Simulation summary

r2SCAN gives Ta5Ge4 in I4/m a density of 11.79 g/cm^3, an E_hull (compound itself excluded from the hull) of 265 meV/atom, a cohesive energy (E_coh) of 6.25 eV atom⁻¹ and a DOS at E_F of 0.63 per eV per atom.

r2SCAN gives the (001) surface of HfPt5Al2 in I4/mmm an E_surf of 1.79 J m-2.

DD-RSH-CAM gives AlV2O6(OH) in Cmmm a calculated DD-RSH-CAM minimum direct gap minus fundamental gap of 0.00 eV.

r2SCAN+rVV10 gives TiVO4 in P21/m a calculated band gap of 0.40 eV.

HSE06 gives Be4ZrN4 in P2/c a calculated band gap of 3.01 eV.

r2SCAN gives KFe10Ge4As in P4/m a density of 6.60 g/cm^3, an E_hull (compound itself excluded from the hull) of 174 meV/atom, a cohesive energy (E_coh) of 4.09 eV atom⁻¹ and a DOS at E_F of 0.48 per eV per atom.

r2SCAN gives the beta-CsBiS2(100) surface a VBM depth below vacuum of 4.24 eV.

r2SCAN+U gives CuMg11Ni12O24 in Cm a shear modulus G of 111 GPa and a Young modulus of 278 GPa.

r2SCAN predicts that CsHf2N3 in R-3m has an average volume per atom of 15.5 Å3/atom.

r2SCAN predicts that a neutral Al vacancy in TaNi13Pd2Al4 in C2/m (in the aluminum-rich limit) has a formation energy of 3.37 eV.

r2SCAN gives CaAg3Ta11O30 in R3 a density of 8.46 g/cm^3 and a cohesive energy (E_coh) of 6.91 eV atom⁻¹.

r2SCAN gives the Ca10(CO3)(PO4)6(100) surface in P1 an E_surf of 0.73 J m-2.

r2SCAN+rVV10 predicts that CsRbSn2I4Br2 in Pmc2_1 has a density of 4.45 g/cm^3, an E_hull (compound itself excluded from the hull) of 19 meV/atom and a cohesive energy (E_coh) of 2.86 eV atom⁻¹.

r2SCAN predicts that B7C4N7 in Cc has an average volume per atom of 9.3 Å3/atom.

r2SCAN predicts that the CaInGe2Te4(01-15) surface in R-3m has a vacuum work function of 4.40 eV.

r2SCAN+rVV10 gives InGeTe2 in R-3m a bulk modulus K of 53 GPa.

r2SCAN+U predicts that SrCa7PbCu7F32 in P2 has a shear modulus G of 33 GPa and a Young modulus of 87 GPa.

HSE06 predicts that Ba8Hf3Ta4O24 in P-3m1 has a calculated smallest direct gap of 4.86 eV.

r2SCAN gives CuZn4S4F in P2_13 a bulk modulus K of 69 GPa.

r2SCAN gives YPd in Pnma an average volume per atom of 22.2 Å3/atom.

r2SCAN gives K2BaAu4 in Pmma a shear modulus G of 12 GPa and a Young modulus of 31 GPa.

r2SCAN predicts that ScHf2Ti6N9 in R-3 has a magnetic moment of 0.00 Bohr magnetons per atom.

r2SCAN gives Li2PtAl2 in I4/mmm a density of 5.69 g/cm^3, an E_hull (compound itself excluded from the hull) of 243 meV/atom, a cohesive energy (E_coh) of 3.70 eV atom⁻¹ and a DOS at E_F of 0.32 per eV per atom.

r2SCAN+rVV10 gives CdHfO3·H2O in Amm2 a magnetic moment of 0.00 Bohr magnetons per atom.